Computed values

tantalum nitride (TaN) in P-62m, no. 189, zinc incorporated on the nitrogen sublattice (Zn_N), chemical potentials bounded by the elemental phases or spontaneous vacancy formation, competing compounds not considered by PBEsol on r2SCAN geometries (remark: not checked against measurements; may not be converged with the cell's size) => solution energy (Ta-rich, Zn from bulk Zn) 5.35 eV, solution energy (N-rich, Zn from bulk Zn) 8.03 eV
an extra K atom in amorphous Y2Si2O7, charge +1, Fermi level at mid-gap, mean over cells' lowest sites by DD-PBE0 on r2SCAN geometries (remark: not checked against measurements; a learned potential made the glass; the glass settled further in some cells) => solution energy (against a free K atom) -3.00 eV
Ti2CN in I4_1/amd, no. 141, indium incorporated on the titanium sublattice (In_Ti), ordered alloy by optB86b-vdW on r2SCAN geometries (remark: not checked against measurements) => solution energy (against bulk In and bulk Ti) 6.30 eV
titanium monosilicide (TiSi) in Pnma, no. 62, phosphorus at an interstitial site (P_i), preferred site, P from PH3 with H2 evolution by PBEsol on rescaled r2SCAN geometries (remark: not checked against measurements) => solution energy (without zero-point energy) 2.60 eV, solution energy (with zero-point energy from r2SCAN) 2.43 eV
amorphous-phase ZrSiO4, one triplet O2 molecule, lowest-energy site in one cell, centered 2.66 Å from the nearest atom of the pristine glass, shortest O–O contact 2.78 Å by r2SCAN on r2SCAN+rVV10 geometries (remark: not checked against measurements; a learned potential made the glass; bonds of the glass change; the search can miss sites where the gas takes an electron or reacts) => solution energy (from the free gas, negative if bound) 0.11 eV
hafnium diboride (HfB2) in P6/mmm, no. 191, chlorine at an interstitial site (Cl_i), minimum-energy configuration, Cl uptake from Cl2 gas by PBEsol on rescaled r2SCAN geometries (remark: not checked against measurements) => solution energy (without zero-point energy) 11.87 eV, solution energy (with zero-point energy from r2SCAN) 11.95 eV
single interstitial Ag atom in a-Ga2O3, charge state q = +1, electron chemical potential at midgap, average over the cells' most stable sites by DFT-r2SCAN (remark: not checked against measurements; a learned potential made the glass) => solution energy (against bulk Ag) -0.02 eV, solution energy (against a free Ag atom) -2.89 eV
single interstitial Sn atom in a-La2O3, charge state q = +1, electron chemical potential at midgap, average over the cells' most stable sites by DD-PBE0 on r2SCAN geometries (remark: not checked against measurements; a learned potential made the glass; charge or spin leaves the guest in some cells; the glass settled further in some cells; this method may prefer other sites) => solution energy (against a free Sn atom) -2.45 eV
Ta2AlC in P63/mmc, Ag on Al's site by optB86b-vdW on r2SCAN geometries (remark: not checked against measurements) => solution energy (against bulk Ag and bulk Al) 1.12 eV
ditungsten carbide (W2C) in P-31m, no. 162, Cl bound to the W vacancy, Cl in a W vacancy surrounded by 3 W and 5 C, C host atoms displaced from ideal sites, vacancy creation included, Cl supplied by HCl decomposition to H2, removed W to pure W by r2SCAN+rVV10 on rescaled r2SCAN geometries (remark: not checked against measurements) => solution energy (without zero-point energy) 3.69 eV, solution energy (with zero-point energy from r2SCAN) 3.70 eV
an extra Ti atom in amorphous HfSiO4, charge +4, Fermi level at mid-gap, mean over cells' lowest sites by r2SCAN+rVV10 on r2SCAN geometries (remark: not checked against measurements; a learned potential made the glass) => solution energy (against bulk Ti) -1.51 eV, solution energy (against a free Ti atom) -6.39 eV
single interstitial Co atom in a-GeSe, charge state q = +1, electron chemical potential at midgap, average over the cells' most stable sites by HSE06 on r2SCAN geometries (remark: not checked against measurements; a learned potential made the glass; charge or spin leaves the guest in some cells) => solution energy (against a free Co atom) -3.22 eV
amorphous-phase Y2Si2O7, one H2 molecule, lowest-energy site in one cell, centered 2.57 Å from the nearest atom of the pristine glass, shortest contact H–O 2.24 Å by PBE0-D3(BJ) on r2SCAN+rVV10 geometries (remark: not checked against measurements; a learned potential made the glass) => solution energy (from the free gas, negative if bound) -0.11 eV
single interstitial Y atom in a-TaB2, initially placed in the largest voids and relaxed, averaged over sites by DFT-r2SCAN (remark: not checked against measurements; a learned potential made the glass) => solution energy (against bulk Y) 0.84 eV
nickel disilicide (NiSi2) in Fm-3m, no. 225, cobalt at an interstitial site (Co_i) by PBEsol on r2SCAN geometries (remark: not checked against measurements; it pushes an atom of Ni off its site) => solution energy (against bulk Co) -0.08 eV
amorphous Si30B8O72 (borosilicate glass, 4 B : 15 Si), one H2O molecule, lowest-energy site in one cell, centered 2.14 Å from the nearest atom of the pristine glass, shortest contact O–B 1.79 Å by rev-vdW-DF2 on r2SCAN+rVV10 geometries (remark: not checked against measurements; the glass is a bond-switching model) => solution energy (from the free gas, negative if bound) -0.45 eV
zirconium carbide (ZrC) in Fm-3m, no. 225, iridium incorporated on the zirconium sublattice (Ir_Zr), chemical potentials bounded by the elemental phases or spontaneous vacancy formation, competing compounds not considered by DFT-r2SCAN (remark: not checked against measurements) => solution energy (Zr-rich, Ir from bulk Ir) 3.69 eV, solution energy (C-rich, Ir from bulk Ir) 2.54 eV
HfN in Fm-3m, interstitial Fe by PBEsol on r2SCAN geometries (remark: not checked against measurements; it pushes an atom of N off its site) => solution energy (against bulk Fe) 6.97 eV
molybdenum (Mo) in Im-3m, no. 229, I bound to a monovacancy, I neighboring 14 Mo, incl. vacancy formation, μ_I from I2(g) by DFT-r2SCAN (remark: not checked against measurements) => solution energy (without zero-point energy) 3.57 eV, solution energy (with zero-point energy) 3.59 eV
amorphous SiO2 of ordinary density, built by bond switching, one NO molecule, at one cell's lowest site, centred 3 Å from the nearest atom of the undisturbed glass, closest contact N to O 2.77 Å by PBE0-D3(BJ) on r2SCAN+rVV10 geometries (remark: not checked against measurements; the glass is a bond-switching model; the search can miss sites where the gas takes an electron or reacts) => solution energy (from the free gas, negative if bound) -0.27 eV
Ag in Fm-3m, interstitial Cl, most stable site, Cl next to 6 Ag, Cl taken from HCl with release of H2 by r2SCAN+rVV10 on rescaled r2SCAN geometries (remark: not checked against measurements) => solution energy (without zero-point energy) 3.00 eV, solution energy (with zero-point energy from r2SCAN) 3.00 eV
tungsten (W) in Pm-3n, no. 223, substitutional nickel (Ni_W), lowest-energy inequivalent site by RPBE on r2SCAN geometries (remark: not checked against measurements) => solution energy (against bulk Ni) 0.54 eV
an extra Mo atom in amorphous Al2SiO5, charge +1, Fermi level at mid-gap, mean over cells' lowest sites by PBEsol on r2SCAN geometries (remark: not checked against measurements; a learned potential made the glass) => solution energy (against bulk Mo) 4.01 eV, solution energy (against a free Mo atom) -3.10 eV
hafnium carbide (HfC) in Fm-3m, no. 225, rhodium incorporated on the hafnium sublattice (Rh_Hf), chemical potentials bounded by the elemental phases or spontaneous vacancy formation, competing compounds not considered by RPBE on r2SCAN geometries (remark: not checked against measurements) => solution energy (Hf-rich, Rh from bulk Rh) 3.47 eV, solution energy (C-rich, Rh from bulk Rh) 2.35 eV
dititanium nitride (Ti2N) in P4_2/mnm, no. 136, cadmium incorporated on the titanium sublattice (Cd_Ti), chemical potentials bounded by the elemental phases or spontaneous vacancy formation, competing compounds not considered by RPBE on r2SCAN geometries (remark: not checked against measurements) => solution energy (Ti-rich, Cd from bulk Cd) 4.02 eV, solution energy (N-rich, Cd from bulk Cd) 2.24 eV